Calculated properties

Formula, Symmetry, Case, observed, Theory, Remark, Result
ScNiZn4, P-6m2, -, -, SCAN, -, DOS near E_F (about ±0.2 eV) 0.475 states/eV per atom
tetragonal Zr-Pd-Ag compound Zr2Pd3Ag, No. 99, -, -, GGA-PBEsol, without LO-TO splitting, highest Γ-point phonon frequency 206 cm⁻¹
rhombohedral silver scandium selenide AgScSe2, No. 166, -, -, LDA, without LO-TO splitting, highest Γ-point phonon frequency 242 cm⁻¹
ZrO2, P42/nmc, -, band gap 5.8 eV (tetragonal), HSE, -, computed VBM–CBM gap 5.73 eV
tetragonal strontium gold antimonide Sr2AuSb, No. 123, -, -, PET-OMat-S (machine-learned potential), -, V/N 31.2 Å3/atom
KAuS2, Pmmm, -, -, TPSS, -, formation energy from the elements -0.53 eV atom⁻¹
tetragonal Pd-Mn compound PdMn8, No. 139, -, -, PET-OMat-S (machine-learned potential), -, isotropic shear modulus μ (Hill approximation) 72.26 GPa; Hill-averaged Young's modulus 146.7 GPa; elastic tensor component C11 151.8 GPa; elastic tensor component C12 -47.01 GPa; elastic tensor component C13 29.31 GPa; elastic tensor component C33 144.1 GPa
tetragonal tin oxide SnO2, No. 87, -, "SnO2 (tetragonal, P42/mnm): formation enthalpy -577.6 kJ/mol, or -1.995 eV/atom (298.15 K)", LDA, doubtful: it includes the strain energy of another functional's geometry, formation energy from the elements -1.95 eV atom⁻¹
orthorhombic NdGeBi, No. 63, -, -, r²SCAN, -, magnetic moment per atom 1.09 μ_B/atom
Ir2CuZn, P4mm, +1.5% uniaxial strain along [100], -, r²SCAN, -, softest optical mode frequency at q = 0 (negative if unstable) 113.7 cm⁻¹
orthorhombic palladium telluride PdTe2, No. 58, -, -, GGA-PBEsol, -, softest optical mode frequency at q = 0 (negative if unstable) 34.73 cm⁻¹
tetragonal Sc-Ru-Cu compound Sc3Ru2Cu, No. 123, on the lattice of Ti3Ru2Cu, -, r²SCAN, -, DOS near E_F (about ±0.2 eV) 0.509 states/eV per atom; unscreened plasma energy averaged over polarisation directions 5.508 eV; ω_p (basal plane) 5.259 eV; c-axis Drude plasma frequency 5.976 eV; directionally averaged resistivity–mean free path product 10.28 10⁻¹⁶ Ω m²; ab-plane ρ × λ 10.95 10⁻¹⁶ Ω m²
tetragonal lutetium indium nitride LuInN2, No. 141, -, -, LAK, doubtful: it includes the strain energy of another functional's geometry, formation energy from the elements -0.95 eV atom⁻¹
cubic Ta-Al-Co compound TaAlCo4, No. 216, -, -, GGA-PBEsol, -, bulk elastic modulus 249 GPa
tetragonal Nb-Co-Ir compound Nb4Co3Ir, No. 139, -, -, MGGAC, -, DOS near E_F (about ±0.2 eV) 0.975 states/eV per atom
rhombohedral bismuth selenide Bi4Se3, No. 166, on the lattice of Sb4Se3, -, rVV10, -, softest optical mode frequency at q = 0 (negative if unstable) 20.56 cm⁻¹
ScNb2B6, P6/mmm, -, -, BEEF-vdW, -, formation energy from the elements -0.86 eV atom⁻¹
orthorhombic Ti2N2O, No. 36, -, -, LDA, -, conduction-band effective mass 0.90 m₀
TaCu3, P-6m2, -, -, MACE-MPA-0 (machine-learned potential), -, bulk elastic modulus 116 GPa
tetragonal SrC2, I4/mmm, -, -, PBE0, -, computed lowest direct band-gap energy E_dir 4.508 eV
hexagonal Ca2Cu2AsSb, No. 187, "+2.4% biaxial strain in the (10-10) plane, other dimensions held", -, r2SCAN+SOC, -, DOS near E_F (about ±0.2 eV) 0.133 states/eV per atom; strain energy 10.61 meV per atom; average in-plane stress (tensile positive) 3.106 GPa
orthorhombic AgCd2InSe2S2, No. 42, on the lattice of NaCd2InSe2S2, -, HSE, -, computed lowest direct band-gap energy E_dir 1.354 eV
rhombohedral InAl4As4Sb, No. 160, -, -, r²SCAN, -, conduction-band effective mass 0.11 m₀
tetragonal GeTe3, No. 123, -, -, GGA-PBEsol, without LO-TO splitting, highest Γ-point phonon frequency 169 cm⁻¹